DFT results

Crystal; Space group; Theory; Electronic DOS in a window of about ±0.2 eV centered on the Fermi energy [states/eV per atom]
La4PTe3; Cmmm; GGA-PBEsol; 0.493
Ti2AlO; P63/mmc; WC; 0.612